Computed values

## α-Al2O3 (space group R-3c), Mo on Al's site, net spin 0 μB at charge -3 and 1 μB at charge -4, in a metastable form at charge -3
r²SCAN results
remark: a lower electronic state was found; an unsure charge correction
generalised configuration coordinate offset ΔQ between the -3 and -4 charge states: 1.16 amu^½ Å
peak atomic displacement for the -3/-4 charge-state pair: 0.09 Å

## 4H-SiC, F_i–Si_C pair, on the hexagonal site of C, net spin 1 μB at charge 0 and 0 μB at charge -1
DD-r2SCAN results
remark: one charge is never the lowest (negative U)
generalised configuration coordinate offset ΔQ between the 0 and -1 charge states: 1.55 amu^½ Å
peak atomic displacement for the 0/-1 charge-state pair: 0.23 Å

## monoclinic HfO2 (space group P21/c), Si on Hf's site next to a vacancy of O, on the O site with 3 Hf neighbours at a mean 2.08 Å, net spin 0 μB at charge -2 and 1 μB at charge -3, in a metastable form at charge -2
r²SCAN results
remark: it has rearranged away from the named sites; one charge is never the lowest (negative U)
generalised configuration coordinate offset ΔQ between the -2 and -3 charge states: 4.55 amu^½ Å
peak atomic displacement for the -2/-3 charge-state pair: 0.48 Å

## α-quartz SiO2 (space group P3221), P on Si's site next to interstitial O, net spin 1 μB at charge 0 and 0 μB at charge -1, in a metastable form at charge 0
HSE results
generalised configuration coordinate offset ΔQ between the 0 and -1 charge states: 3.77 amu^½ Å
peak atomic displacement for the 0/-1 charge-state pair: 0.33 Å